DFT results

Compound	System	Theory	Remark	Result
V_O near the a-SiO2/a-InGaZnO4 interface	4.3 Å from interface 2 in a-InGaZnO4, coordinated by 4 Zn	r2SCAN	one site in one model; a metastable level in HSE06; the glass itself may hold the carrier; includes a wider rearrangement of the stack; the same calculation in HSE06 missed its lab check	ε(+1/0) − E_VBM, a-InGaZnO4 0.84 eV
V_O near the a-HfO2/a-InGaZnO4 interface	at a depth of 5.1 Å in amorphous InGaZnO4 from interface 1, with 2 Ga, 1 In and 1 Zn nearest neighbors	HSE06	one site in one model; one charge is only metastable; the defect moves or rebonds away from this site; not converged with the cell's size; a lower structure may be missing; this method missed its lab check	ε(+2/+1) − E_VBM, a-InGaZnO4 4.47 eV; depth of the (+2/+1) defect level below the conduction band edge of amorphous InGaZnO4 -1.85 eV; ε(+2/+1) − E_VBM, a-HfO2 4.23 eV; depth of the (+2/+1) defect level below the conduction band edge of amorphous HfO2 1.32 eV
O vacancy with extra SH, near the a-Al2O3/a-InGaZnO4 interface	d_int = 0.6 Å (in a-Al2O3, from interface #1)	HISS	one site in one model; a metastable level in HSE06; the passivant doesn't stay bonded at the defect; includes a wider rearrangement of the stack; the same calculation in HSE06 missed its lab check	ε(+2/+1) − E_VBM, a-InGaZnO4 1.31 eV